Benchmark for UO2Cl2·H2O (P21/m)

Formation energy: lab: -381.8 kcal/mol for UO2Cl2(H2O), or -2.07 eV/atom (formation enthalpy, 298 K) | calculated: r2SCAN+rVV10 -2.05 eV/atom